Task: estimate the rVV10 result for the (11-20) surface of Rb2O in R-3m (8.3 Å film).
Answer: CBM depth below vacuum 2.0 eV

Q: What does TASK give for a HfBa2S2Se2(001) slab in I4/mmm, #139 (16.2 Å thick)?
A: The CBM depth below vacuum is 3.3 eV.

Q: What does HSE06+D3(BJ) give for a 2D sheet of PdPt2Se6 in P-31m, #162 (1 monolayer)?
A: The CBM depth below vacuum is 4.4 eV.

Task: estimate the rVV10 result for a 2D sheet of In2BiSb3Te9 in Cm, #8 (1 monolayer).
Answer: CBM depth below vacuum 4.9 eV